DFT results

formula & system & theory & remark & result \\
\hline
clean Co(0001) & surface Co atom (bonded to 9 Co, and to S of the adsorbate; 0.1 Å above the adsorbate-free surface's top heavy atom; one of 3 alike) beside reacted SF4 (split into F2S (on Co) and 2 × F (on Co)), areal coverage of 1.19 per square nanometer & RPBE ΔSCF on r2SCAN+rVV10 geometries & its lab check passed, but had no case like this; other products may be lower; about the mean of a spin-split line & E$_{B}$(Co 2p3/2) − E$_{B}$(substrate Co 2p3/2) 0.06 eV \\
adsorbate-free (111) surface of CoSi$_{2}$ with Si/Co/Si as its top three atomic layers & surface Co atom (bonded to 6 Si, and to O and W of the adsorbate; 0.5 Å below the adsorbate-free surface's top heavy atom) beside reacted WOCl4 (split into Cl2OW (on Co and Si), Cl (on Si) and Cl (on Co and Si)), areal coverage of 0.91 per square nanometer & r2SCAN ΔSCF on r2SCAN+rVV10 geometries & its lab check passed, but had no case like this; other products may be lower & E$_{B}$(Co 2p3/2) − E$_{B}$(substrate Co 2p3/2) -0.20 eV; Co 2p3/2 CLS in the initial-state approximation, relative to the substrate peak 0.11 eV; Co 2p3/2 XPS shift due to final-state effects, measured from the substrate's own peak -0.31 eV \\